Simulation summary

| Crystal | Space group | Theory | Remark | Formation enthalpy [eV atom⁻¹] |
|---|---|---|---|---|
| Al2CO | I-42d | SCAN+rVV10 | - | -1.49 |
| BaSrBiAsO6 | R3 | r2SCAN | - | -2.11 |
| Cs2Ga2Br3Cl3 | P1 | LDA | doubtful: it includes the strain energy of another functional's geometry | -1.57 |
| Cs2MgBr4 | I4/mmm | LDA | doubtful: it includes the strain energy of another functional's geometry | -1.96 |